Calculated properties

crystal  system  theory  C-Al bond length of the newly formed bond in the product [angstrom]  Br-N bond length of the newly formed bond in the product [angstrom]
clean AlN(000-1) surface with aluminum adatoms in a (2×2) arrangement  reaction CBr4(g) → CBr3* + Br* (dissociative adsorption; CBr3 goes to the Al adatom and Br to the N rest atom) at an adatom and the nearest rest atom (bare Al and bare N), surface cell area 1.00 nm²  r2SCAN+rVV10  2.00  1.93